DFT results

one-shot HSE06 on r2SCAN+rVV10 orbitals and geometries run on slab model of the orthorhombic Pca21 Hf0.5Zr0.5O2 (110) surface (free-standing, 8 cation layers), polar axis c, Hf and Zr in alternate planes, with 3 NH3 taken up on each face per 37 Å² cell (remark: not checked against measurements) finished: E_surf (mean of both faces, relative to the crystal and free NH3 at 0 K) = 0.32 J m-2, E − E_ref (ref.: bulk monoclinic P21/c with isolated NH3 at 0 K) = 158.4 meV per cation, energy of the parent bulk crystal relative to the bulk monoclinic (P21/c) phase = 66.7 meV per cation, energy of adsorption on the initially bare film, per NH3 (negative when energetically favoured) = -0.975 eV
r2SCAN+rVV10//rev-vdW-DF2 run on CCHCHCHCO* fragmentation step giving CHCHCHC* + CO* on an Rh(211) slab (remark: the same calculation in rev-vdW-DF2 missed its lab check; the slab's lower magnetic state isn't used) finished: intrinsic activation energy of the surface step, from the adsorbed reactant = 0.73 eV
LAK on r2SCAN geometries run on amorphous multicomponent oxide with In, Ga and Zn cations in a mole ratio of 2:1:2, O atom (bonded to 2 In, 1 Ga and 1 Zn; 3.23 Å from the defect) at interstitial H (charge +1; as a hydroxyl; nearest metals In at 2.5 Å, Zn at 2.7 Å, In at 2.8 Å, Ga at 2.9 Å and In at 3.1 Å) (remark: such values missed their lab check; a learned potential made the glass) finished: nuclear quadrupole coupling constant C_Q of ¹⁷O = -2.04 MHz
DFT (r2SCAN) run on tetragonal niobium arsenide (I4_1md, no. 109), freestanding NW (wire axis ∥ [100], D = 0.44 nm), 3 atoms per repeat, as NbAs2 (remark: magnetic here, unlike the bulk, perhaps spuriously) finished: mean relative bond-length change Δd/d0 on relaxing the ideal bulk-truncated structure = -2.8 %, maximum transverse internuclear separation d_max in the wire = 2.5 Å
transition-state theory on ωB97M-V//r2SCAN+rVV10 run on α-cristobalite SiO2(101) with 4.9 single silanols per nm², reaction O-Mo(NtBu)2(NMe2)* + NH3 → O-Mo(NtBu)2(NH2)* + HNMe2 (co-reactant's ligand exchange; following O-H* + Mo(NtBu)2(NMe2)2 → O-Mo(NtBu)2(NMe2)* + HNMe2; the grafted Mo is bonded to one O of the surface), 1.63 nm² cell (remark: r2SCAN+rVV10 missed its lab check on barriers; a higher saddle may lie on the way; a lower path may exist) finished: lg(r/s⁻¹) per free surface site, gas → TS, 1 Torr, 100 °C = -4.9, lg(r/s⁻¹) per free surface site, gas → TS, 1 Torr, 200 °C = -3.5, lg(r/s⁻¹) per free surface site, gas → TS, 1 Torr, 300 °C = -2.5, lg(r/s⁻¹) per free surface site, gas → TS, 1 Torr, 400 °C = -1.9, log10 of the rate constant in s⁻¹ from the adsorbed state at 100 °C = -1.5, log10 of the rate constant in s⁻¹ from the adsorbed state at 200 °C = 1.3
HSE06-D3(BJ) on r2SCAN+rVV10 geometries run on an antiparallel bilayer of PtSe2 in AbC CbA stacking, at -4% biaxial strain, sites lettered from the bottom, anions in capitals (remark: not checked against measurements; sensitive to the layer spacing, which this method didn't relax) finished: E − E(AbC AcB) = 164.33 meV per unit cell
transition-state theory on HSE06-D3(BJ)//r2SCAN+rVV10 run on a-Al2O3 slab with 7.2 surface OH per nm², reaction O-H* + Ru(EtCp)2 → O-Ru(EtCp)* + EtCpH (Ru(EtCp)2 = bis(ethylcyclopentadienyl)ruthenium) at a full inhibitor layer of acetic acid (bound by AcOH + OH* → C2H3O2* + H2O; 5.4 per nm²), 1.11 nm² cell, gas at 10 Pa (remark: not checked against measurements; crowded by its periodic images; from a constrained structure, not a true saddle; one patch of a glass that a learned potential made; the final products' energy is unknown; the reference layer relaxed to a lower form; the slab has a lower form; with estimated vibrations) finished: log10 of the net turnover frequency in s⁻¹ at 150 °C, neglecting competing reactions = -72.7, log10 of the net turnover frequency in s⁻¹ at 250 °C, neglecting competing reactions = -59.3, log10 of the net turnover frequency in s⁻¹ at 350 °C, neglecting competing reactions = -50.2
transition-state theory on optB88-vdW//r2SCAN+rVV10 run on NH2/NH-terminated amorphous Si3N4 (4.3 NH2/nm², 4.3 NH/nm²), reaction [CH3O3S]* + Mo(CO)6 → [CH3O3S]Mo(CO)5* + CO at a full inhibitor layer of methanesulfonic acid (bound by MeSO3H + NH2* → CH3SO3* + NH3; 3.4 per nm²), less one molecule per cell,, 1.16 nm² cell, gas at 10 Pa (remark: not checked against measurements; its edge-sharing tetrahedra may be unusually reactive; one patch of a glass that a learned potential made; the slab has a lower form; with estimated vibrations) finished: log10 of the net turnover frequency in s⁻¹ at 150 °C, neglecting competing reactions = -9.8, log10 of the net turnover frequency in s⁻¹ at 250 °C, neglecting competing reactions = -7.9, log10 of the net turnover frequency in s⁻¹ at 350 °C, neglecting competing reactions = -6.5
rev-vdW-DF2 run on surface reaction SiN_ad → N_ad + Si_ad on the Al termination of γ-TiAl(110) finished: dTS(N-Si), breaking bond = 2.59 Å, magnitude of the imaginary frequency at the transition state in the rigid-slab approximation = 150 cm^-1, net Bader charge of the adsorbate at the transition state = -3.19 e, E_ZPE(TS) − E_ZPE(IS) = -0.02 eV
DFT (r2SCAN) run on Cu on the Si site at the (011) twin boundary in MnP-type NiSi, substituting for Si 2.0 Å from the boundary plane, one solute atom per 0.66 nm² (remark: not checked against measurements) finished: solute segregation energy, referenced to a substitutional site in bulk NiSi (negative values favour segregation) = 0.10 eV
r2SCAN+rVV10 on rescaled rev-vdW-DF2 geometries run on N at a subsurface interstitial site of Si-terminated ZrSi2(021), axes c < a < b, 1.6 N atoms/nm², most stable site up to 2.58 Å deep (remark: the same calculation in rev-vdW-DF2 missed its lab check on pure metals; a host atom moved far off its site) finished: reaction energy ΔE for NH3(g) → absorbed N + 3/2 H2(g) (ΔE < 0 exothermic) = 1.02 eV, energy referenced to nitrogen adsorbed on the surface = 1.21 eV
HSE06 + one-dimensional multiphonon theory run on m-hafnium oxide, In dopant on a Hf site (In_Hf), net spin 1 μB at charge 0 and 0 μB at charge -1 (remark: the same atoms are lower as another defect; the host also self-traps holes; from an extrapolated curve; near or past the s-wave limit, so it only shows fast capture; such values missed their lab check badly, and real capture can be far faster) finished: σp (direct multiphonon, 300 K, q = -1) = 1e-13 cm², σp (direct multiphonon, 150 K, q = -1) = 9.8e-14 cm², σp (direct multiphonon, 450 K, q = -1) = 1.1e-13 cm², hole capture coefficient Cp at 300 K by direct multiphonon capture, initial charge state -1 = 6.8e-07 cm³/s, Ea of the hole-capture cross-section σp(T) around 300 K (initial charge state q = -1) = 0.00 eV